First-principles data

Formula  Case  Method  Remark  Zn 2p core-level binding energy shift relative to the Zn average in the defect-free film [eV]
amorphous InGaZnO4 with a low mass density of 5.24 g cm⁻³  Zn atom (neighbours O at 1.94, 1.95, 1.98 and 2.17 Å; nearest metal In at 3.10 Å; 2.6 Å from the defect) at interstitial H (charge +1; as a hydroxyl; nearest metals Ga at 2.5 Å, Ga at 2.6 Å, Zn at 2.6 Å, In at 2.7 Å and Ga at 2.9 Å)  r2SCAN ΔSCF  not checked against measurements; a learned potential made the glass; without the cell's charged background, about 0.2 eV higher per unit of positive charge  0.43